Calculated properties

| compound | case | theory | remark | result |
|---|---|---|---|---|
| the gas-phase ligand exchange MoI4 + SiH3N(CH3)2 → Mo(N(CH3)2)I3 + SiH3I | - | PW6B95-D3(BJ)//ωB97X-D3(BJ) | not checked against measurements | ΔH‡(298 K) relative to separated reactants on the triplet surface 18.4 kJ/mol |
| homogeneous gas-phase protolytic reaction between NbCl<sub>4</sub>I and HI producing NbCl<sub>3</sub>I<sub>2</sub> and HCl | - | PBE0-D3(BJ)//ωB97X-D3(BJ) | the same calculation in ωB97M-V missed its lab check on activation energies | enthalpic barrier at 298 K from infinitely separated reactants along the singlet reaction path 13.0 kJ/mol |
| the gas-phase protolysis BBr2F + HF → BBrF2 + HBr | - | PW6B95-D3(BJ)//ωB97X-D3(BJ) | the same calculation in ωB97M-V missed its lab check on activation energies | enthalpic barrier at 298 K from infinitely separated reactants along the singlet reaction path 43.2 kJ/mol |
| the gas-phase ligand exchange Ti(N(CH3)2)2Cl2 + SiH3N(CH3)2 → Ti(N(CH3)2)3Cl + SiH3Cl | - | PBE0-D3(BJ)//ωB97X-D3(BJ) | not checked against measurements | enthalpic barrier at 298 K from infinitely separated reactants along the singlet reaction path 49.7 kJ/mol |
| gas-phase oxidative addition Ru(cod)(CO)2 + H2O → RuH(cod)(OH)(CO)2 | cod: 1,5-cyclooctadiene | ωB97M-V//ωB97X-D3(BJ) | this method missed its lab check on activation energies | enthalpic barrier at 298 K from infinitely separated reactants along the singlet reaction path 69.9 kJ/mol |
| gas-phase protolysis Sc(Me-amd)Cp2 + CH3OH → Sc(CH3O)Cp2 + HMe-amd | HMe-amd: N,N'-dimethylacetamidine, Me-amd: N,N'-dimethylacetamidinate | ωB97M-V//ωB97X-D3(BJ) | this method missed its lab check on activation energies; the saddle lies below the separated products | enthalpic barrier at 298 K from infinitely separated reactants along the singlet reaction path -15.8 kJ/mol |
| gas-phase ligand exchange via proton transfer Ga(CH<sub>3</sub>)<sub>3</sub> + CH<sub>3</sub>CH(CH<sub>3</sub>)OH → Ga(CH<sub>3</sub>CH(CH<sub>3</sub>)O)(CH<sub>3</sub>)<sub>2</sub> + CH<sub>4</sub> | - | CCSD(T)//ωB97X-D3(BJ) | the same calculation in ωB97M-V missed its lab check on activation energies; its basis overbinds saddles with such heavy atoms, so the barrier is probably too low | enthalpic barrier at 298 K from infinitely separated reactants along the singlet reaction path 27.6 kJ/mol |
| the gas-phase protolysis AlH2(C2H5) + H2 → AlH3 + C2H6 | - | PW6B95-D3(BJ)//ωB97X-D3(BJ) | the same calculation in ωB97M-V missed its lab check on activation energies | enthalpic barrier at 298 K from infinitely separated reactants along the singlet reaction path 96.7 kJ/mol |
| homogeneous gas-phase protolytic reaction between SiBr<sub>4</sub> and CH<sub>3</sub>CH(CH<sub>3</sub>)OH producing SiBr<sub>3</sub>OCH(CH<sub>3</sub>)<sub>2</sub> and HBr | - | PBE0-D3(BJ)//ωB97X-D3(BJ) | the same calculation in ωB97M-V missed its lab check on activation energies; part of the path wasn't followed, so the barrier may be higher | enthalpic barrier at 298 K from infinitely separated reactants along the singlet reaction path 41.7 kJ/mol |
| gas-phase oxidative-addition pathway from RuCl₂(CO)₂ + H₂O to RuH(OH)Cl₂(CO)₂ | - | PBE0-D3(BJ)//ωB97X-D3(BJ) | the same calculation in ωB97M-V missed its lab check on activation energies | enthalpic barrier at 298 K from infinitely separated reactants along the singlet reaction path 128.1 kJ/mol |
| SiH<sub>2</sub>Cl<sub>2</sub>(g) + SiH<sub>4</sub>(g) → 2 SiH<sub>3</sub>Cl(g) | - | PW6B95-D3(BJ)//ωB97X-D3(BJ) | not checked against measurements | enthalpic barrier at 298 K from infinitely separated reactants along the singlet reaction path 163.6 kJ/mol |
| gas-phase reaction Mo(cyclo[CH2CHCHCHCHCHCH])(CO)2 + Si(NH2)(OSiH3)3 → MoH(NHSi(OSiH3)3)(cyclo[CH2CHCHCHCHCHCH])(CO)2 | second reactant: a molecular model of an amino group on oxide; surface modeled: silicon oxynitride | r2SCAN-D4//ωB97X-D3(BJ) | not checked against measurements | enthalpic barrier at 298 K from infinitely separated reactants along the singlet reaction path -9.5 kJ/mol |
| metathesis reaction InHF<sub>2</sub> + SiH<sub>4</sub> → InH<sub>2</sub>F + SiH<sub>3</sub>F in the gas phase | - | PBE0-D3(BJ)//ωB97X-D3(BJ) | not checked against measurements | enthalpic barrier at 298 K from infinitely separated reactants along the singlet reaction path -2.5 kJ/mol |
| homogeneous gas-phase protolytic reaction between Si(OCH<sub>3</sub>)(OH)<sub>3</sub> and H<sub>2</sub>O producing Si(OH)<sub>4</sub> and CH<sub>3</sub>OH | - | PW6B95-D3(BJ)//ωB97X-D3(BJ) | the same calculation in ωB97M-V missed its lab check on activation energies | enthalpic barrier at 298 K from infinitely separated reactants along the singlet reaction path 73.1 kJ/mol |
| abstraction IrH(PF<sub>3</sub>)<sub>4</sub>(g) + Cl(g) → Ir(PF<sub>3</sub>)<sub>4</sub>(g) + HCl(g) | - | ωB97M-V//ωB97X-D3(BJ) | this method missed its lab check on activation energies; strong spin-orbit coupling is left out | enthalpy of the doublet transition state relative to the separated reactants at 298 K -37.7 kJ/mol |
| the gas-phase ligand exchange SiF4 + SiH2I2 → SiF3I + SiH2FI | - | ωB97M-V//ωB97X-D3(BJ) | not checked against measurements | enthalpic barrier at 298 K from infinitely separated reactants along the singlet reaction path 161.2 kJ/mol |
| gas-phase oxidative addition Ru(PhEt) + PH3 → RuH(PhEt)(PH2) | PhEt: ethylbenzene | ωB97M-V//ωB97X-D3(BJ) (ωB97X-V for some structures) | this method missed its lab check on activation energies | enthalpic barrier at 298 K from infinitely separated reactants along the singlet reaction path -108.1 kJ/mol |
| the gas-phase abstraction Cu(iPr-amd) + Cl → Cu(CH3CH(CH3)NC(CH2)NCH(CH3)CH3) + HCl | iPr-amd: N,N'-diisopropylacetamidinate | PW6B95-D3(BJ)//ωB97X-D3(BJ) | the same calculation in ωB97M-V missed its lab check on activation energies; a lower saddle may exist | enthalpy of the doublet transition state relative to the separated reactants at 298 K -28.0 kJ/mol |
| homogeneous gas-phase protolytic reaction between SiH<sub>2</sub>Cl<sub>2</sub> and CH<sub>3</sub>CH<sub>2</sub>OH producing SiHCl<sub>2</sub>OCH<sub>2</sub>CH<sub>3</sub> and H<sub>2</sub> | - | PW6B95-D3(BJ)//ωB97X-D3(BJ) | the same calculation in ωB97M-V missed its lab check on activation energies | enthalpic barrier at 298 K from infinitely separated reactants along the singlet reaction path 102.1 kJ/mol |
| gas-phase addition Mo((CH3)3CN)2Cl2 + H2 → MoH((CH3)3CNH)((CH3)3CN)Cl2 | - | r2SCAN-D4//ωB97X-D3(BJ) | not checked against measurements | enthalpic barrier at 298 K from infinitely separated reactants along the singlet reaction path 137.1 kJ/mol |
| metathesis reaction Mo(CH<sub>3</sub>)<sub>2</sub>F<sub>4</sub> + Al(CH<sub>3</sub>)<sub>3</sub> → Mo(CH<sub>3</sub>)<sub>3</sub>F<sub>3</sub> + Al(CH<sub>3</sub>)<sub>2</sub>F in the gas phase | - | ωB97M-V//ωB97X-D3(BJ) | not checked against measurements; a lower saddle may exist | enthalpic barrier at 298 K from infinitely separated reactants along the singlet reaction path -33.7 kJ/mol |
| gas-phase oxidative addition RhCp(CO) + H2S → RhHCp(SH)(CO) | - | PW6B95-D3(BJ)//ωB97X-D3(BJ) | the same calculation in ωB97M-V missed its lab check on activation energies | enthalpic barrier at 298 K from infinitely separated reactants along the singlet reaction path -96.6 kJ/mol |
| gas-phase oxidative-addition pathway from Pt(CH<sub>2</sub>CHCH<sub>2</sub>)<sub>2</sub> + CH<sub>3</sub>CH<sub>2</sub>I to Pt(CH<sub>2</sub>CHCH<sub>2</sub>)<sub>2</sub>(C<sub>2</sub>H<sub>5</sub>)I | - | PW6B95-D3(BJ)//ωB97X-D3(BJ) | the same calculation in ωB97M-V missed its lab check on activation energies; backside and radical paths weren't searched | enthalpic barrier at 298 K from infinitely separated reactants along the singlet reaction path 124.3 kJ/mol |
| homogeneous gas-phase protolytic reaction between TaCl<sub>5</sub> and CH<sub>3</sub>CH<sub>2</sub>OH producing Ta(CH<sub>3</sub>CH<sub>2</sub>O)Cl<sub>4</sub> and HCl | - | r2SCAN-D4//ωB97X-D3(BJ) | the same calculation in ωB97M-V missed its lab check on activation energies | enthalpic barrier at 298 K from infinitely separated reactants along the singlet reaction path -24.6 kJ/mol |